Computed values

| Compound | Space group | Method | Remark | Result |
|---|---|---|---|---|
| orthorhombic potassium gold sulfide (KAuS) | #63 | DFT (r2SCAN) | - | electron effective mass m* 0.48 m0 |
| tetragonal MgGeSi2N4 | #82 | MACE-MPA-0 (machine-learned potential) | without LO-TO splitting | highest optical phonon frequency at Γ 863 cm-1 |
| rhombohedral intermetallic Ru2NiCu | #166 | PET-OMat-S (machine-learned potential) | - | frequency of the lowest Γ-point optical mode (negative values denote imaginary frequencies) 84.74 cm-1 |
| orthorhombic cesium gold oxide (CsAuO) | #63 | PBE+U+D3 | without LO-TO splitting | highest optical phonon frequency at Γ 501 cm-1 |